Computed values

| Compound | Symmetry | Functional | Result |
|---|---|---|---|
| barium samarium platinum oxide (BaSm2PtO5) | P4/mbm | DFT-PBE | density ρ 8.77 g cm⁻³; energy above the convex hull of competing phases 5 meV/atom |
| NaBaGdTe3 | Cmcm | DFT-PBE | heat of formation -1.39 eV atom⁻¹ |
| CaGeN2 | I-4m2 | a learned potential, on a structure that the potential relaxed and DFT didn't | MLIP-relaxed volume (no DFT relaxation) 11.89 Å³/atom; ΔEf with both energy and relaxation from an ML potential instead of DFT -0.535 eV atom⁻¹; ΔE_MLIP vs. competing phases (MLIP-relaxed, not DFT-relaxed) 228 meV/atom |
| sodium lanthanum oxide (NaLaO2) | Pmmn | DFT-r2SCAN | total magnetic moment per atom 0.00 μB/atom |
| LuO4Sb | P2_1/c | DFT-PBE | theoretical Eg 1.83 eV |
| cobalt manganese selenide (CoMnSe2) | I-42d | DFT-r2SCAN | energy separation between spin-up and spin-down conduction band minima 0.74 eV |
| BiMn6O12P | F-43m | DFT-r2SCAN | density ρ 5.60 g cm⁻³; energy above the convex hull of competing phases 36 meV/atom; cohesive energy (E_coh) 5.01 eV atom⁻¹; total DOS at the Fermi energy 0.24 per eV per atom |
| FeAsO4 | P21/c | r²SCAN+U | heat of formation -1.51 eV atom⁻¹ |